Sr₂IrO₃ in Immm by DFT (PBEsol) → elastic Debye temperature 399.1 K
Ge2Sn3SiC6 in P1 by DFT (PBEsol) → volume 13.8 Å³/atom
Y3IrNi2Al3 in P-62m by PET-OMat-S (machine-learned potential) (remark: without LO-TO splitting) → highest zone-center phonon 299 cm-1
TiMn₂ in Fd3̄m, Heᵢ×, 24-atom supercell, Mn-rich conditions by DFT (PBEsol) → formation energy 3.82 eV
Pb₃Hf₂SnO₉ in P3m1, N_O (site 2 of 3), site fraction 1/18 by DFT (r2SCAN) → net spin moment of the cell 1 μB, largest spin moment on one atom 0.682 μB
Ca2AsH in P4/nmm by DFT-LDA → hole mass (harmonic mean over directions) 0.494 m_e
Co₂Pt in I4/mmm, V_Co×, 27-atom supercell, Pt-rich conditions by DFT (PBEsol) → formation energy 1.70 eV
YCoAl₅ in P4/mmm, V_Y×, 28-atom supercell, elemental reference states by hybrid DFT (HSE06) (remark: doubtful: it includes the strain energy of another functional's geometry) → formation energy 3.16 eV